r²SCAN + transition-state theory run on interstitial H in amorphous InGaZnO4 of low density (5.53 g/cm³), 168-atom sample no. 5 (remark: a learned potential made the glass; not checked against measurements) finished: H/D isotope effect on diffusivity (DH/DD) at 100 °C = 1.3, H/D isotope effect on diffusivity (DH/DD) at 200 °C = 1.3, H/D isotope effect on diffusivity (DH/DD) at 300 °C = 1.3, H/D isotope effect on diffusivity (DH/DD) at 400 °C = 1.3